Computed values

crystal; space group; theory; modulus of elasticity in shear [GPa]; E [GPa]
CdGa32Al3N36; P3m1, trigonal; r²SCAN; 107; 272